First-principles data

crystal & case & functional & remark & result \\
\hline
bare Ru(0001) & reaction SiH2(NEt2)2 → SiH2(NEt2)2* (between the inhibitors; SiH2(NEt2)2 = bis(diethylamino)silane) at a full inhibitor layer of (dimethylamino)trimethylsilane (bound by SiMe3(NMe2) → SiC5H14N* + ½ H2; 1.9 per nm²), 1.57 nm² cell & r2SCAN+rVV10 & not checked against measurements; other bonds change too; the inhibitors move aside, over an unknown barrier & reaction energy from the separated reactants to the adsorbed products -1.87 eV \\
gas-phase reaction BH3 + HF → BH2F + H2 & - & ωB97M-V//PBE0-D3(BJ) & not checked against measurements; the barrier from the reactants' complex may be much higher & H$_{TS}$ − ΣH(separated reactants) at 298 K, one step 34.4 kJ/mol; Gibbs free energy of activation at 298 K and 1 bar (one step, relative to separated reactants) 71 kJ/mol; Gibbs free energy of activation at 500 K and 1 bar (one step, relative to separated reactants) 97 kJ/mol; Gibbs free energy of activation at 700 K and 1 bar (one step, relative to separated reactants) 124 kJ/mol \\
Ta(CH$_2$)/Al$_3$Ta(110) (Al-terminated) & - & rev-vdW-DF2 & - & shortest bond between an Ta atom of the adsorbate and an Ta atom of the surface 2.59 Å; shortest Ta–Al bond length between adsorbate and surface 2.68 Å; shortest C–Al bond length between adsorbate and surface 2.19 Å; Ta–C bond length in the adsorbate 2.04 Å; maximum C-H bond length within the adsorbate 1.12 Å \\
R3m-structured InGaZnO$_4$ with 7.7×10²⁰ Sn atoms per cubic centimeter in place of 6.25% of its In atoms & periodically doped crystal, Ga and Zn segregated by layer, neutral dopants, cell held at the pristine r2SCAN size and shape, no spin-orbit interaction & r²SCAN & the same calculation in HSE06 missed its lab check & rigid-band blue shift of the absorption edge of the undoped host at the same electron density 1.005 eV; rigid-band conductivity effective mass of the pure host at the same free-electron density 0.391 m0; unscreened plasma energy of the undoped host in the rigid-band approximation at the same electron concentration 1.64 eV \\
gas-phase dissociation CH2FCH2F⁺ → CH2F⁺ + CH2F & parent molecule: 1,2-difluoroethane & ωB97M-V//ωB97X-D3(BJ) & not checked against measurements & energy of dissociation at 0 K 1.63 eV \\
isolated neutral Al–P atom pair & collision: head-on, energy: CM frame, electronic state: lowest found & scalar-relativistic r2SCAN & not checked against measurements & classical turning point at 1000 eV 0.3912 Å; classical turning point at 3000 eV 0.2381 Å \\
a-In-Ga-O (cation ratio In:Ga = 1:5) & Ga atom (bonded to 5 O; 2.50 Å from the defect) at interstitial H (charge -1; as a hydroxyl; nearest metals Ga at 2.5 Å, Ga at 2.5 Å, Ga at 2.7 Å, Ga at 3.0 Å and Ga at 3.1 Å) & HSE06 on r2SCAN geometries & such values missed their lab check; a learned potential made the glass; metals trap two of the electrons, and in HSE06 such forms are almost never as stable as charge +1; includes a lasting rearrangement of the glass & quadrupole interaction constant C_Q of the ⁷¹Ga nucleus 19.3 MHz \\
cyclo[C(CH$_2$CH$_3$)CH$_2$CH$_2$CH$_2$CH](ads) on CoAl(110), Al/Co-terminated & - & rev-vdW-DF2 & this method missed its lab check & E$_{ads}$ (negative if bound) -1.12 eV; formation energy relative to CH$_4$(g) and H$_2$(g) 4.76 eV \\
Σ5 (001) twist grain boundary in fcc Ag & - & RPBE & the same calculation in r2SCAN missed its lab check & grain boundary formation energy 0.362 J m-2 \\
reaction of H$_3$O⁺(aq) with the MoO$_3$ model cluster MoO$_2$(OH)-OMoO$_2$OH that hydrolyzes the Mo–O bond & 1 M etchant, +3 explicit H2O, hydrolytic cleavage & ωB97M-V/SMD//B3LYP-D4 & this method missed its lab check; probably too high, as the hydronium must stay beside the bond; includes the metal's uptake of water; the metal may hold too few waters; forms with a further bridge, which can be much lower, were left out & relative electronic energy of the pre-reactive complex (separated reactants set to zero) -43.8 kJ/mol; E$_{el}$(TS) − ΣE_el(isolated reactants) for Mo–O cleavage -19.8 kJ/mol; relative electronic energy of the product complex (separated reactants set to zero) -14.6 kJ/mol \\
OH-terminated amorphous SiO$_2$ (4.1 OH nm⁻²) & band of the rock of CH3 bonded to C (mixed with the C-C stretch of CH2 bonded to C and Si; wag of CH2 bonded to C and Si; the higher in wavenumber of 2 such; one mode per cell) at the reacting site after the step O-H* + Si(nPr)Cl3 → O-Si(nPr)Cl2* + HCl, in-plane cell area of 1.5 nm² & r2SCAN+rVV10 & one small patch, and a learned potential made the glass; the product may have lower forms & share of the assigned vibration in the band 42 % \\
amorphous In-Ga-Zn oxide (In:Ga:Zn = 3:2:1) & Ga atom (neighbours O at 1.81, 1.85, 1.90 and 1.90 Å; nearest metal In at 2.95 Å; 3.76 Å from the defect) at an O vacancy (charge +2; the missing O was bonded to 2 In and 2 Ga; nearest metals In at 2.2 Å, Ga at 2.2 Å, Ga at 2.3 Å, In at 2.4 Å and In at 3.0 Å) & HSE06 on r2SCAN geometries & such values missed their lab check; a learned potential made the glass; includes a lasting rearrangement of the glass & quadrupole interaction constant C_Q of the ⁷¹Ga nucleus 19.7 MHz; asymmetry parameter of the nuclear quadrupole interaction 0.29 \\